First-principles data

| compound | symmetry | theory | atomic volume [Å³/atom] |
|---|---|---|---|
| Y6As5Te | #12 | r2SCAN+rVV10 | 25 |
| Sc4C2Br5 | C2/m | r2SCAN+rVV10 | 21 |